Calculated properties

Within r²SCAN+rVV10, cubic Laves phase NdPt2(100) covered by tetragonal Sn(100) is found to have a work of separation W_sep of 2.24 J/m2, a minimum distance across the interface d_min of 2.65 Å and a work function of the film minus that of the substrate of -0.242 eV.